Calculations on the gas-phase reaction InMe2Et → InMeEt + Me with a collision-limit estimate on ωB97M-V//PBE0-D3(BJ) (remark: not checked against measurements) yield a log10 of an upper bound on the high-pressure rate constant in s⁻¹ (200 °C) of -11.9, a log10 of an upper bound on the high-pressure rate constant in s⁻¹ (300 °C) of -6.7 and a log10 of an upper bound on the high-pressure rate constant in s⁻¹ (400 °C) of -3.0. Calculations on the gas-phase reaction W(CO)5(PH3) → W(CO)4(PH3) + CO with a collision-limit estimate on ωB97M-V//PBE0-D3(BJ) (remark: not checked against measurements) yield a log10 of an upper bound on the high-pressure rate constant in s⁻¹ (200 °C) of -1.6, a log10 of an upper bound on the high-pressure rate constant in s⁻¹ (300 °C) of 2.0 and a log10 of an upper bound on the high-pressure rate constant in s⁻¹ (400 °C) of 4.5. With a collision-limit estimate on r2SCAN-D4//PBE0-D3(BJ), we obtain for the gas-phase reaction CuCl(CO) → CuCl + CO (remark: not checked against measurements) a log10 of an upper bound on the high-pressure rate constant in s⁻¹ (200 °C) of -6.7, a log10 of an upper bound on the high-pressure rate constant in s⁻¹ (300 °C) of -2.5 and a log10 of an upper bound on the high-pressure rate constant in s⁻¹ (400 °C) of 0.5. Calculations on the gas-phase reaction VF4 → VF3 + F with a collision-limit estimate on r2SCAN-D4//PBE0-D3(BJ) (remark: not checked against measurements) yield a log10 of an upper bound on the high-pressure rate constant in s⁻¹ (200 °C) of -36.7, a log10 of an upper bound on the high-pressure rate constant in s⁻¹ (300 °C) of -27.3 and a log10 of an upper bound on the high-pressure rate constant in s⁻¹ (400 °C) of -20.7. With a collision-limit estimate on ωB97M(2)//PBE0-D3(BJ), we obtain for the gas-phase reaction Sb(NMe2)2 → Sb(NMe2) + NMe2 (remark: not checked against measurements; a ground state's spin is unsure) a log10 of an upper bound on the high-pressure rate constant in s⁻¹ (200 °C) of -3.8, a log10 of an upper bound on the high-pressure rate constant in s⁻¹ (300 °C) of 0.2 and a log10 of an upper bound on the high-pressure rate constant in s⁻¹ (400 °C) of 3.1. With a collision-limit estimate on CCSD(T)//PBE0-D3(BJ), we obtain for the gas-phase reaction [Ga(OMe)]2 → 2 Ga(OMe) (remark: not checked against measurements) a log10 of an upper bound on the high-pressure rate constant in s⁻¹ (200 °C) of 4.5, a log10 of an upper bound on the high-pressure rate constant in s⁻¹ (300 °C) of 6.8 and a log10 of an upper bound on the high-pressure rate constant in s⁻¹ (400 °C) of 8.5. Calculations on the gas-phase reaction GeEtCl3 → GeCl3 + Et with a collision-limit estimate on r2SCAN-D4//PBE0-D3(BJ) (remark: not checked against measurements) yield a log10 of an upper bound on the high-pressure rate constant in s⁻¹ (200 °C) of -11.8, a log10 of an upper bound on the high-pressure rate constant in s⁻¹ (300 °C) of -6.3 and a log10 of an upper bound on the high-pressure rate constant in s⁻¹ (400 °C) of -2.4. With a collision-limit estimate on ωB97M(2)//PBE0-D3(BJ), we obtain for the gas-phase reaction ScCl2(OH) → ScCl2 + OH (remark: not checked against measurements) a log10 of an upper bound on the high-pressure rate constant in s⁻¹ (200 °C) of -41.9, a log10 of an upper bound on the high-pressure rate constant in s⁻¹ (300 °C) of -31.6 and a log10 of an upper bound on the high-pressure rate constant in s⁻¹ (400 °C) of -24.4. Calculations on the gas-phase reaction GaH2(iPr) → GaH2 + iPr with a collision-limit estimate on ωB97M(2)//PBE0-D3(BJ) (remark: not checked against measurements) yield a log10 of an upper bound on the high-pressure rate constant in s⁻¹ (200 °C) of -12.6, a log10 of an upper bound on the high-pressure rate constant in s⁻¹ (300 °C) of -7.2 and a log10 of an upper bound on the high-pressure rate constant in s⁻¹ (400 °C) of -3.4. With a collision-limit estimate on r2SCAN-D4//PBE0-D3(BJ), we obtain for the gas-phase reaction Hf(NMe2)(OMe)3 → Hf(OMe)3 + NMe2 (remark: not checked against measurements) a log10 of an upper bound on the high-pressure rate constant in s⁻¹ (200 °C) of -17.8, a log10 of an upper bound on the high-pressure rate constant in s⁻¹ (300 °C) of -11.1 and a log10 of an upper bound on the high-pressure rate constant in s⁻¹ (400 °C) of -6.4. With a collision-limit estimate on r2SCAN-D4//PBE0-D3(BJ), we obtain for the gas-phase reaction BMe2(OtBu) → BMe2 + OtBu (remark: not checked against measurements) a log10 of an upper bound on the high-pressure rate constant in s⁻¹ (200 °C) of -38.0, a log10 of an upper bound on the high-pressure rate constant in s⁻¹ (300 °C) of -27.9 and a log10 of an upper bound on the high-pressure rate constant in s⁻¹ (400 °C) of -20.8. Calculations on the gas-phase reaction GeMe3(tBu) → GeMe3 + tBu with a collision-limit estimate on PBE0-D3(BJ) (remark: not checked against measurements) yield a log10 of an upper bound on the high-pressure rate constant in s⁻¹ (200 °C) of -10.6, a log10 of an upper bound on the high-pressure rate constant in s⁻¹ (300 °C) of -5.2 and a log10 of an upper bound on the high-pressure rate constant in s⁻¹ (400 °C) of -1.4. With a collision-limit estimate on PBE0-D3(BJ), we obtain for the gas-phase reaction GaH3(C2H4) → GaH3 + C2H4 (remark: not checked against measurements; a ligand is only loosely held) a log10 of an upper bound on the high-pressure rate constant in s⁻¹ (200 °C) of 11.7, a log10 of an upper bound on the high-pressure rate constant in s⁻¹ (300 °C) of 12.5 and a log10 of an upper bound on the high-pressure rate constant in s⁻¹ (400 °C) of 12.9. Calculations on the gas-phase reaction W(CO)5(PEt3) → W(CO)4(PEt3) + CO with a collision-limit estimate on ωB97M(2)//PBE0-D3(BJ) (remark: not checked against measurements) yield a log10 of an upper bound on the high-pressure rate constant in s⁻¹ (200 °C) of -2.4, a log10 of an upper bound on the high-pressure rate constant in s⁻¹ (300 °C) of 1.2 and a log10 of an upper bound on the high-pressure rate constant in s⁻¹ (400 °C) of 3.7. Calculations on the gas-phase reaction Ti(MeCp)Br3 → Ti(MeCp)Br2 + Br with a collision-limit estimate on CCSD(T)//PBE0-D3(BJ) (remark: not checked against measurements) yield a log10 of an upper bound on the high-pressure rate constant in s⁻¹ (200 °C) of -15.5, a log10 of an upper bound on the high-pressure rate constant in s⁻¹ (300 °C) of -9.7 and a log10 of an upper bound on the high-pressure rate constant in s⁻¹ (400 °C) of -5.7. With a collision-limit estimate on ωB97M-V//PBE0-D3(BJ), we obtain for the gas-phase reaction PbCl → Pb + Cl (remark: not checked against measurements; spin-orbit coupling is treated only roughly) a log10 of an upper bound on the high-pressure rate constant in s⁻¹ (200 °C) of -20.2, a log10 of an upper bound on the high-pressure rate constant in s⁻¹ (300 °C) of -14.2 and a log10 of an upper bound on the high-pressure rate constant in s⁻¹ (400 °C) of -10.0. Calculations on the gas-phase reaction ScBr → Sc + Br with a collision-limit estimate on CCSD(T)//PBE0-D3(BJ) (remark: not checked against measurements; a ground state's spin is unsure; the program warned about an electronic state) yield a log10 of an upper bound on the high-pressure rate constant in s⁻¹ (200 °C) of -25.8, a log10 of an upper bound on the high-pressure rate constant in s⁻¹ (300 °C) of -18.7 and a log10 of an upper bound on the high-pressure rate constant in s⁻¹ (400 °C) of -13.6. With a collision-limit estimate on CCSD(T)//PBE0-D3(BJ), we obtain for the gas-phase reaction RhCp(CO)(PEt3) → RhCp(PEt3) + CO (remark: not checked against measurements; a ground state's spin is unsure) a log10 of an upper bound on the high-pressure rate constant in s⁻¹ (200 °C) of -8.6, a log10 of an upper bound on the high-pressure rate constant in s⁻¹ (300 °C) of -4.0 and a log10 of an upper bound on the high-pressure rate constant in s⁻¹ (400 °C) of -0.7. With a collision-limit estimate on ωB97M(2)//PBE0-D3(BJ), we obtain for the gas-phase reaction AlMe2Cl(NMe3) → AlMe2Cl + NMe3 (remark: not checked against measurements) a log10 of an upper bound on the high-pressure rate constant in s⁻¹ (200 °C) of 4.1, a log10 of an upper bound on the high-pressure rate constant in s⁻¹ (300 °C) of 6.6 and a log10 of an upper bound on the high-pressure rate constant in s⁻¹ (400 °C) of 8.4. With a collision-limit estimate on PBE0-D3(BJ), we obtain for the gas-phase reaction AlMe2(iBu) → AlMe2 + iBu (remark: not checked against measurements) a log10 of an upper bound on the high-pressure rate constant in s⁻¹ (200 °C) of -15.1, a log10 of an upper bound on the high-pressure rate constant in s⁻¹ (300 °C) of -9.1 and a log10 of an upper bound on the high-pressure rate constant in s⁻¹ (400 °C) of -4.8. With a collision-limit estimate on r2SCAN-D4//PBE0-D3(BJ), we obtain for the gas-phase reaction TaCl4(OMe) → TaCl4 + OMe (remark: not checked against measurements) a log10 of an upper bound on the high-pressure rate constant in s⁻¹ (200 °C) of -23.0, a log10 of an upper bound on the high-pressure rate constant in s⁻¹ (300 °C) of -15.7 and a log10 of an upper bound on the high-pressure rate constant in s⁻¹ (400 °C) of -10.6. With a collision-limit estimate on CCSD(T)//PBE0-D3(BJ), we obtain for the gas-phase reaction TaCl5(CO) → TaCl5 + CO (remark: not checked against measurements; at the collision or kT/h limit) a log10 of an upper bound on the high-pressure rate constant in s⁻¹ (200 °C) of 13.0. Calculations on the gas-phase reaction PPhCl2 → PCl2 + Ph with a collision-limit estimate on CCSD(T)//PBE0-D3(BJ) (remark: not checked against measurements) yield a log10 of an upper bound on the high-pressure rate constant in s⁻¹ (200 °C) of -17.4, a log10 of an upper bound on the high-pressure rate constant in s⁻¹ (300 °C) of -11.0 and a log10 of an upper bound on the high-pressure rate constant in s⁻¹ (400 °C) of -6.5. With a collision-limit estimate on CCSD(T)//PBE0-D3(BJ), we obtain for the gas-phase reaction Mo(C4H6)(CO)4 → Mo(C4H6)(CO)3 + CO (C4H6: butadiene) (remark: not checked against measurements) a log10 of an upper bound on the high-pressure rate constant in s⁻¹ (200 °C) of 4.1, a log10 of an upper bound on the high-pressure rate constant in s⁻¹ (300 °C) of 6.5 and a log10 of an upper bound on the high-pressure rate constant in s⁻¹ (400 °C) of 8.2. With a collision-limit estimate on r2SCAN-D4//PBE0-D3(BJ), we obtain for the gas-phase reaction AlH2Ph → AlH2 + Ph (remark: not checked against measurements) a log10 of an upper bound on the high-pressure rate constant in s⁻¹ (200 °C) of -21.2, a log10 of an upper bound on the high-pressure rate constant in s⁻¹ (300 °C) of -14.3 and a log10 of an upper bound on the high-pressure rate constant in s⁻¹ (400 °C) of -9.5. With a collision-limit estimate on PBE0-D3(BJ), we obtain for the gas-phase reaction WO(OMe)4 → WO(OMe)3 + OMe (remark: not checked against measurements) a log10 of an upper bound on the high-pressure rate constant in s⁻¹ (200 °C) of -18.9, a log10 of an upper bound on the high-pressure rate constant in s⁻¹ (300 °C) of -12.3 and a log10 of an upper bound on the high-pressure rate constant in s⁻¹ (400 °C) of -7.6. With a collision-limit estimate on ωB97M(2)//PBE0-D3(BJ), we obtain for the gas-phase reaction TiCl3(hfac) → TiCl3 + hfac (hfac: hexafluoroacetylacetonato) (remark: not checked against measurements) a log10 of an upper bound on the high-pressure rate constant in s⁻¹ (200 °C) of -20.1, a log10 of an upper bound on the high-pressure rate constant in s⁻¹ (300 °C) of -12.9 and a log10 of an upper bound on the high-pressure rate constant in s⁻¹ (400 °C) of -7.9. Calculations on the gas-phase reaction Hf(NH2)2(NMe2)2 → Hf(NH2)(NMe2)2 + NH2 with a collision-limit estimate on ωB97M-V//PBE0-D3(BJ) (remark: not checked against measurements) yield a log10 of an upper bound on the high-pressure rate constant in s⁻¹ (200 °C) of -31.2, a log10 of an upper bound on the high-pressure rate constant in s⁻¹ (300 °C) of -22.6 and a log10 of an upper bound on the high-pressure rate constant in s⁻¹ (400 °C) of -16.7. Calculations on the gas-phase reaction Se(NEt2)2 → Se(NEt2) + NEt2 with a collision-limit estimate on ωB97M(2)//PBE0-D3(BJ) (remark: not checked against measurements) yield a log10 of an upper bound on the high-pressure rate constant in s⁻¹ (200 °C) of 0.7, a log10 of an upper bound on the high-pressure rate constant in s⁻¹ (300 °C) of 4.1 and a log10 of an upper bound on the high-pressure rate constant in s⁻¹ (400 °C) of 6.5. With a collision-limit estimate on ωB97M(2)//PBE0-D3(BJ), we obtain for the gas-phase reaction [Ga(vinyl)3]2 → 2 Ga(vinyl)3 (remark: not checked against measurements; the dimer is a loose pair; at the collision or kT/h limit) a log10 of an upper bound on the high-pressure rate constant in s⁻¹ (300 °C) of 13.1. Calculations on the gas-phase reaction Ti(NMe2)3(Me-amd) → Ti(NMe2)3 + Me-amd (Me-amd: N,N'-dimethylacetamidinato) with a collision-limit estimate on CCSD(T)//PBE0-D3(BJ) (remark: not checked against measurements; the program warned about an electronic state) yield a log10 of an upper bound on the high-pressure rate constant in s⁻¹ (200 °C) of -26.1, a log10 of an upper bound on the high-pressure rate constant in s⁻¹ (300 °C) of -18.0 and a log10 of an upper bound on the high-pressure rate constant in s⁻¹ (400 °C) of -12.4. Calculations on the gas-phase reaction GeMe3(OSiH3) → GeMe3 + OSiH3 with a collision-limit estimate on ωB97M-V//PBE0-D3(BJ) (remark: not checked against measurements) yield a log10 of an upper bound on the high-pressure rate constant in s⁻¹ (200 °C) of -32.9, a log10 of an upper bound on the high-pressure rate constant in s⁻¹ (300 °C) of -23.9 and a log10 of an upper bound on the high-pressure rate constant in s⁻¹ (400 °C) of -17.6.